Simulation summary

crystal & space group & system & theory & remark & result \\
\hline
gaseous CH3CH(CH3)NCHCHO & - & 10 Pa in 100 Pa of N2 & unimolecular rate theory on PBE0-D3(BJ) & the same calculation in ωB97M-V missed its lab check on main-group rates; faster routes may be missing & log10 of an upper bound on the total one-step unimolecular decomposition rate in s⁻¹ (100 °C) -19.1; log10 of an upper bound on the total one-step unimolecular decomposition rate in s⁻¹ (200 °C) -11.0; log10 of an upper bound on the total one-step unimolecular decomposition rate in s⁻¹ (300 °C) -5.7; log10 of an upper bound on the total one-step unimolecular decomposition rate in s⁻¹ (400 °C) -2.0; temperature at which an upper bound on the total one-step unimolecular decomposition rate reaches 0.01 s⁻¹ 400 °C \\
alpha-quartz silicon(IV) oxide & - & Sn_Si–Mg_Si center, net spin 1 μB at charge +1 and 0 μB at charge 0 & HISS & it has rearranged away from the named sites; the same atoms are lower as another defect; such values missed their lab check & vertical emission energy if radiative (electron capture at charge +1) 4.75 eV; vertical photoionization energy (electron release from charge 0) 8.77 eV; vertical emission energy if radiative (hole capture at charge 0) 0.20 eV; vertical photoionization energy (hole release from charge +1) 4.22 eV \\
a-SiO2 (1 OH per 6 Si, Si36O75H6 supercell) & - & one CO2 molecule, at one cell's bottleneck, in a ring of 10 Si and 10 O atoms, centred 2.44 Å from the nearest atom of the undisturbed glass, closest contact C to O 2.59 Å & r2SCAN+rVV10 & the glass is a bond-switching model & length of the hop over the barrier 2.2 Å; largest net move of an atom of the glass in the hop over the barrier 0.6 Å; barrier of that single hop from its shallower side (at coarser settings) 0.11 eV; barrier of that single hop from its deeper side (at coarser settings) 0.36 eV \\
amorphous In-Ga-Zn oxide (In:Ga:Zn = 2:3:1) & - & Ga atom (bonded to 4 O at 1.83 to 1.85 Å), defect-free, quenched sample 1 & LAK on r2SCAN geometries & such values missed their lab check; a learned potential made the glass & quadrupole coupling C_Q of ⁷¹Ga 13.1 MHz \\
MoSi2(10-11) surface reaction SiClI3* → SiClI2* + I* (hexagonal crystal structure, Si-terminated slab) & - & - & harmonic transition-state theory on rev-vdW-DF2 & this method missed its lab check on barriers; the saddle has no imaginary mode on a rigid slab & log10 of the forward rate constant in s⁻¹ (200 °C) 9.7; log10 of the forward rate constant in s⁻¹ (300 °C) 10.2; log10 of the forward rate constant in s⁻¹ (400 °C) 10.6; log10 of the reaction probability per collision from the gas (300 °C) -1.4 \\
MeSH adsorbed on bare Rh(111) & - & coverage 1.01 per nm², intact & vdW-DF2 & at best metastable, as a reacted form is lower in r2SCAN+rVV10 & shortest bond from adsorbate S to surface Rh 2.38 Å \\
amorphous InGaZnO_x (In/Ga/Zn molar ratio 1/3/2) & - & Ga atom (with a share of the trapped electrons; neighbours O at 1.98, 1.99 and 2.02 Å; nearest metal Zn at 2.50 Å; 1.62 Å from the defect) at an O vacancy holding one H (charge -1; as H on metal; the missing O was bonded to 1 In, 1 Ga and 2 Zn; nearest metals Zn at 1.4 Å, Ga at 1.6 Å, Zn at 2.3 Å, In at 2.4 Å and Ga at 3.4 Å) & DFT-r2SCAN & such values missed their lab check; a learned potential made the glass; it may ionize in a larger cell; metals trap two of the electrons, and in HSE06 such forms are almost never as stable as charge +1 & quadrupole coupling C_Q of ⁷¹Ga -27.5 MHz; field-gradient asymmetry η 0.65 \\
m-zirconium(IV) oxide & - & v_Zr–v_O center, charge -1, spin 1/2, on the O site with 3 Zr at a mean 2.09 Å, about C1 symmetry, nucleus: Zr with 7 O at 2.04 to 2.28 Å, 4.55 Å from the atom with the most spin & r2SCAN on HSE06 geometries & this charge is never the stable one; the isotropic part lacks core polarization; in a test radical the isotropic part was over 25% off the all-electron value & axial ⁹¹Zr hyperfine coupling b (A∥ = a + 2b) -0.40 MHz \\
V- and N-doped o-HfO2 (Pca2₁), V on 3.12% of cation sites and N on 1.56% of anion sites & - & stress-free, one quasi-random Hf31VO63N cell, lowest unconstrained path found for polarization reversal in 32 formula units & HSE06 on r2SCAN+rVV10 geometries & not checked against measurements & switching barrier 72.4 meV per formula unit \\
gas-phase reaction Mo(NH2)4 → Mo(NH2)3 + NH2 & - & - & a collision-limit estimate on ωB97M(2)//PBE0-D3(BJ) & not checked against measurements & log10 of an upper bound on the high-pressure rate constant in s⁻¹ (200 °C) -14.6; log10 of an upper bound on the high-pressure rate constant in s⁻¹ (300 °C) -8.6; log10 of an upper bound on the high-pressure rate constant in s⁻¹ (400 °C) -4.4 \\
NBN adsorbed on Ru(10-15) & - & - & RPBE//rev-vdW-DF2 & the same calculation in rev-vdW-DF2 missed its lab check & formation energy (against NH3(g), BH3(g) and H2(g)) -0.89 eV \\
Co(0001) bearing 1.2 terrace I per nm² & - & etch step *Co + *I → CoI(g) (the Co is an adatom, and takes I from the terrace), 0.84 nm² cell & rev-vdW-DF2//r2SCAN+rVV10 & not checked against measurements; a higher saddle may lie on the way; the open-shell product is less sure & overall barrier (largest rise from any state to a later one, desorption included) 4.22 eV \\
gas-phase dissociative ionization e⁻ + Sn(OMe) → Sn⁺ + OCH3 + 2 e⁻ & - & - & PBE0-D3(BJ)//ωB97X-D3(BJ) & not checked against measurements & thermochemical threshold energy at 0 K 10.15 eV \\
hole-induced peroxide defect (self-trapped holes, net charge +2) in amorphous In-Ga-Zn oxide of atomic ratio In:Ga:Zn = 3:1:1 & - & - & HSE06 (relaxed in HSE06) & a learned potential made the glass; not checked against measurements, and a related check on crystals missed & standard deviation over sites at the top of the valence band of the effective correlation energy U 0.35 eV \\
a-InGaO (In:Ga = 1:1) & - & O atom (bonded to 3 In and 1 Ga; 3.04 Å from the defect) at interstitial H (charge -1; as H on metal; nearest metals In at 1.9 Å, In at 2.3 Å, In at 2.7 Å, In at 3.2 Å and Ga at 3.4 Å) & DFT-r2SCAN & not checked against measurements; a learned potential made the glass; usually not the lowest form at this charge; without the cell's charged background, about 0.2 eV higher per unit of positive charge; with the core hole its sign may differ & initial-state O 1s binding-energy shift (relative to its element's mean in the defect-free film) 0.09 eV; initial-state O 1s binding-energy shift (relative to the same atom without the defect) 0.03 eV \\
the reaction CH3NH2* → CH3NH* + H* on Sc/Si-terminated ScSi(010) (axes c < a < b) & - & - & optB88-vdW//rev-vdW-DF2 & the same calculation in rev-vdW-DF2 missed its lab check & energy of the transition state relative to the gas-phase reactant -0.20 eV \\
gas-phase reaction ZnHBr → ZnBr + H & - & - & a collision-limit estimate on CCSD(T)//PBE0-D3(BJ) & not checked against measurements & log10 of an upper bound on the high-pressure rate constant in s⁻¹ (200 °C) -20.7; log10 of an upper bound on the high-pressure rate constant in s⁻¹ (300 °C) -14.2; log10 of an upper bound on the high-pressure rate constant in s⁻¹ (400 °C) -9.6 \\
wurtzite aluminium nitride & - & point defect Ce_Al, charge +1, no free-carrier scattering, 1e20 defects/cm³, averaged over directions & PBEsol (partly with r2SCAN force constants) + T-matrix and Boltzmann transport & the same calculation in r2SCAN missed its lab check on dopants that give free carriers; the defect's scattering is probably a little low & lattice thermal conductivity at 200 K 123 W/(m K); lattice thermal conductivity at 400 K 84.2 W/(m K); lattice thermal conductivity at 600 K 63.3 W/(m K) \\
wurtzite-structure GaN containing 25 at.% zinc and 25 at.% titanium relative to total cations & - & stress-free, one quasi-random Ga24Zn12Ti12N48 cell, uniform polarization reversal through the layered hexagonal structure & HSE06 on r2SCAN+rVV10 geometries & - & calculated band gap (at the transition state) 1.89 eV \\
gas-phase reaction CF4 → CF3 + F & - & - & PBE0-D3(BJ) & - & bond dissociation enthalpy at 298 K 525.4 kJ/mol; reaction entropy at 298 K and 1 bar 162 J/(mol K) \\
amorphous InGaZnO4 & - & O atom (bonded to 1 In, 1 Ga and 1 Zn; to 1 In, 1 Ga and 2 Zn without the defect; 3.01 Å from the defect) at interstitial H (charge -1; as H on metal; nearest metals Ga at 1.6 Å, Zn at 1.8 Å, Zn at 2.9 Å, Zn at 3.2 Å and Zn at 3.3 Å) & DFT-r2SCAN & such values missed their lab check; a learned potential made the glass; the structure isn't a minimum in HSE06; usually not the lowest form at this charge & quadrupole coupling C_Q of ¹⁷O 5.45 MHz; field-gradient asymmetry η 0.23 \\
silicon dangling bond with two Si neighbors and one O neighbor, near the interface of a Hf0.5Zr0.5O2/SiO2 bilayer on Si(001) & - & 0.6 Å into the Si from interface 1, the upper (001) face of Si against SiO2 & DFT-HSE06 & one site in one model; this method failed its lab check & effective correlation energy U (charge 0) 0.94 eV \\
perovskite SrTiO3 & - & (110) film at +1% biaxial strain, space group Cc, pseudocubic axes a ≤ b, single domain at 0 K and fixed strain & DFT (LDA) & the same calculation in r2SCAN+rVV10 missed its lab check; seems to include a switch that may be irreversible; the cell is polar, so this may be a frozen ferroelectric's response; r2SCAN+rVV10 missed a lab check of how strain shifts anatase's soft mode; omits the quantum motion that keeps real SrTiO3 non-polar & polarization induced by 1 MV/cm (normal to the film, in the softer sense) 28.26 μC/cm²; energy density stored at 1 MV/cm (normal to the film, in the softer sense) 5.59 J/cm³ \\
a-InZnO (In:Zn = 1:2) & - & Zn atom (bonded to 4 O; 2.33 Å from the defect) at interstitial H (charge -1; as H on metal; nearest metals Zn at 1.6 Å, In at 2.0 Å, Zn at 2.3 Å, Zn at 2.8 Å and In at 3.3 Å) & HSE06 on r2SCAN geometries & such values missed their lab check; a learned potential made the glass; usually not the lowest form at this charge & quadrupole coupling C_Q of ⁶⁷Zn -16.5 MHz \\
gaseous Si2H6 & - & name: disilane & r2SCAN-D4//ωB97X-D3(BJ) & this method's mean absolute error is over its lab check's limit & vertical ionization energy 10.44 eV \\
amorphous ZrO2 film on amorphous Al2O3 & - & Al atom (bonded to 4 O at 1.81 to 1.97 Å; 1.6 Å from the defect's centre; 2.0 Å into the amorphous Al2O3 from the interface) at an O vacancy (charge 0; 0.3 Å into the amorphous Al2O3 from the interface) in a stack & HSE06 ΔSCF & atoms' shifts narrowly missed their lab check; one small model of the interface; the frozen core made Al's shifts 12% off in test molecules & core-level Al 2p binding-energy shift (relative to the mean line inside the amorphous Al2O3 without the defect) -0.55 eV \\
reaction intermediate of WO2Cl2 + BH3 → WH(O)2Cl + BH2Cl (ligand exchange, gas phase) & - & singlet, whose only reacting bonds are the old W-Cl and the new W-H, off the path & PBE0-D3(BJ)//ωB97X-D3(BJ) & not checked against measurements & enthalpy at 298 K relative to the separated reactants -102.2 kJ/mol \\
4H-carborundum & - & F_i–F_i center, 4H polytype, charge -1, spin 1/2, about Cs symmetry, nucleus: C with 3 Si at 1.81 to 1.86 Å, with the most spin & PBEsol on HSE06 geometries & this charge is never the stable one & isotropic ¹³C hyperfine coupling a 63.3 MHz; axial ¹³C hyperfine coupling b (A∥ = a + 2b) 62.3 MHz; net spin on the atom (in its Voronoi cell) 0.637 electrons \\
wurtzite AlN with Mg on 2.08% of the cation sites and O on 2.08% of the anion sites & - & stress-free, one quasi-random Al47MgN47O cell, lowest unconstrained path found for polarization reversal in 48 formula units & r2SCAN+rVV10 & not checked against measurements & switching barrier 88.8 meV per formula unit \\
zincblende indium monophosphide & F-43m & point defect Cu_In, charge -2, no free-carrier scattering, 1e20 defects/cm³ & PBEsol (partly with r2SCAN force constants) + T-matrix and Boltzmann transport & the same calculation in r2SCAN missed its lab check on dopants that give free carriers; the defect's scattering is probably a little low; the change in the bonds probably reaches beyond the atoms calculated & mean phonon-defect scattering rate from the force-constant change alone (0.5 THz) 0.013 ns⁻¹; mean phonon-defect scattering rate from the force-constant change alone (1 THz) 0.46 ns⁻¹; mean phonon-defect scattering rate from the force-constant change alone (1.5 THz) 5.3 ns⁻¹; mean phonon-defect scattering rate from the force-constant change alone (2 THz) 32 ns⁻¹; mean phonon-defect scattering rate from the force-constant change alone (3 THz) 2.9 ns⁻¹ \\
aqueous wet-etch step in which two HF together break the Si-Ge bond of the SiGe model Si(GeH3)(OH)2-GeH3 & - & 3 further explicit waters, etchant at 1 mol/L, its parts already together, associative path & r2SCAN-D4/SMD//B3LYP-D4 & this method missed its lab check & Gibbs energy of the reactant complex relative to the separated reactants (25 °C) 18.6 kJ/mol; Gibbs energy of the first transition state relative to the separated reactants (Si-F forms, 25 °C) 57.5 kJ/mol; Gibbs energy of the first intermediate relative to the separated reactants (adduct, 25 °C) 45.5 kJ/mol; Gibbs energy of the second transition state relative to the separated reactants (Si-Ge breaks, 25 °C) 58.6 kJ/mol; Gibbs energy of the second intermediate relative to the separated reactants (with the bond broken and a new group on the center, 25 °C) 35.1 kJ/mol; Gibbs energy of the third transition state relative to the separated reactants (2 H transfers, 25 °C) 35.0 kJ/mol \\
amorphous InGaZnO_x (In/Ga/Zn molar ratio 4/2/3) & - & Zn atom (bonded to 5 O at 2.02 to 2.20 Å), defect-free, quenched sample 1 & LAK on r2SCAN geometries & such values missed their lab check; a learned potential made the glass & quadrupole coupling C_Q of ⁶⁷Zn 15.0 MHz \\